Compound	Symmetry	Method	Volume [Å³/atom]
BaPtAl9	P63/mmc, #194	r2SCAN	19.2